Simulation summary

formula & space group & theory & result \\
\hline
perovskite Sc3AlN & - & PBEsol, Reuss's bound at 300 K & B_R (300 K, PBEsol) 112.2 GPa \\
PrOsC2 & Amm2, No. 38 & PBEsol, fully quasi-harmonic & average linear CTE at 300 K from full quasi-harmonic PBEsol calculations 6.4 ppm/K \\
Cd3Te2I2 & P-4m2, No. 115 & r2SCAN+rVV10 & effective hole mass m_h* along the direction of largest mass 1.64 mₑ; energy separation between the highest and second-highest valence bands at the VBM k-point 0.00 eV; smallest vertical gap to the next band up among states near the conduction band edge 1.45 eV; minimum splitting between the top two valence bands near the VBM 0.00 eV; average in-plane electron effective mass 0.17 mₑ \\
AlSn4Ta3O13 & P1, No. 1 & r2SCAN meta-GGA & magnetic moment 0.00 μB/atom \\
TlTeO2F & Cm, No. 8 & at 0 K, LDA & maximum r_ij^S 12.55 pm/V; largest n³r at constant strain 157.0 pm/V; maximum clamped EO figure of merit n³r/ε_r (ε_r in the field direction) 10.00 pm/V \\
LaFe12B6 & R-3m, No. 166 & r2SCAN meta-GGA & heat of formation -0.16 eV per atom \\
Li2ZnSi & P6_3/mmc, No. 194 & r2SCAN meta-GGA & heat of formation -0.32 eV per atom \\
Sn4SeBr6 & Cm, No. 8 & r2SCAN+rVV10 & mass density 5.15 g/cm3; E_compound − E_competing phases 34 meV/atom; atomization energy per atom 3.05 eV per atom \\
BaPdGe & P213 & r2SCAN+rVV10 & mass density 6.77 g/cm3; E_compound − E_competing phases -96 meV/atom; atomization energy per atom 4.40 eV per atom; Fermi-level density of states 0.22 per eV per atom \\
arsenic dioxide & Pnma, No. 62 & HSE06 hybrid DFT & static ε_r 8.5 \\
CsIn3 & P63/mmc & r2SCAN+rVV10 & calculated E_gap 0.00 eV \\
SrLaScO4 & Cmcm, No. 63 & r2SCAN meta-GGA & atomic volume 15.1 Å^3/atom \\